First-principles data

| formula | case | functional | remark | log10 of the rate constant of the reaction from the adsorbed state in s⁻¹ (250 °C) |
|---|---|---|---|---|
| amorphous SiO2 with a methylated surface, used as a model of SiOCH, having 2.8 Si-CH3 and 1.4 OH per square nanometer | reaction [C4H12NSi]* + Ru(PhEt)(Et-chd) → [C4H12NSi]Ru(PhEt)* + Et-chd (Ru(PhEt)(Et-chd) = (1-ethyl-1,4-cyclohexadiene)(ethylbenzene)ruthenium) at a full inhibitor layer of bis(dimethylamino)dimethylsilane (bound by SiMe2(NMe2)2 + H* → SiC4H12N* + C2H7N; 0.7 per nm²), 1.45 nm² supercell, gas pressure 10 Pa | transition-state theory on ωB97M-V//r2SCAN+rVV10 | not checked against measurements; from a constrained structure, not a true saddle; one patch of a glass that a learned potential made; the slab may have a lower form; with estimated vibrations | -13.9 |
| non-crystalline Al2O3 with 7.2 surface OH groups per square nanometer | reaction Mo(CO)6 → Mo(CO)5* + CO at a full inhibitor layer of ethanethiol (bound by EtSH + OH* → C2H5S* + H2O; 4.5 per nm²), less one molecule per cell,, 1.11 nm² supercell, gas pressure 10 Pa | transition-state theory on ωB97M-V//r2SCAN+rVV10 | not checked against measurements; one patch of a glass that a learned potential made; the slab has a lower form; with estimated vibrations | -0.4 |